Crystal, Space group, System, Method, Remark, me* [m_e]
trigonal ScAgMo₂O₈, #164, -, AM05, doubtful, 1.30
cubic Rb₂PdH₆, #225, (001) in-plane biaxial strain of -1%, LDA+SOC, doubtful, 0.67
tetragonal calcium titanium oxide, -, uniaxially strained by +2.4% along [100], GGA-PBEsol, doubtful, 0.90
tetragonal Hf₂RuPdP₂, #115, -, GGA-PBEsol, -, 0.50